{"formula": "Al in place of Hf at the 180° domain wall on (100) in polar orthorhombic (Pca21) Hf0.5Zr0.5O2", "case": "with the tetragonal pattern kept and the polar layers in register, cations ordered in planes that alternate along c, charge -1, defect at (0, 0, 0) of the non-polar parent's cell, one defect per 51 Å² of wall, wall moving with oxygen staying in its cation tetrahedron", "xc": "r²SCAN+rVV10", "remark": "not checked against measurements; depends on the cell's width", "barrier for the same area of wall without the defect [eV]": 0.281}
{"formula": "a vacancy of O at the 180° domain wall on (100) in polar orthorhombic (Pca21) Hf0.5Zr0.5O2", "case": "with the tetragonal pattern kept and the polar layers in register, cations ordered in planes that alternate along c, charge +2, defect at (0.25, 0.75, 0.25) of the non-polar parent's cell, 3-fold O site, one defect per 51 Å² of wall, wall moving with oxygen staying in its cation tetrahedron", "xc": "LDA on r²SCAN+rVV10 geometries", "remark": "not checked against measurements; depends on the cell's width", "barrier for the same area of wall without the defect [eV]": 0.293}
{"formula": "O-site vacancy at the (010)-plane 180° domain wall in Pca2₁ orthorhombic HfO2", "case": "tetragonal mode preserved across the wall, polar layers in registry, charge state +2, defect at (0.25, 0.75, 0.25) in the nonpolar parent cell, 3-fold coordinated O site, one defect per 106 Å² of wall, wall motion with O remaining inside its cation tetrahedron", "xc": "r²SCAN+rVV10", "remark": "not checked against measurements", "barrier for the same area of wall without the defect [eV]": 0.523}
{"formula": "Sc-for-Al and O-for-N co-substitution pair at the (11-20) 180° domain wall of wurtzite-structure AlN", "case": "armchair-type inversion boundary, defect complex of charge +1 at fractional coordinates (0.333, 0.667, 0) and (0.333, 0.667, -0.5) of the nonpolar parent phase, one per 107 Å² of wall, flat-wall motion imposed", "xc": "LDA on r²SCAN+rVV10 geometries", "remark": "not checked against measurements", "barrier for the same area of wall without the defect [eV]": 1.946}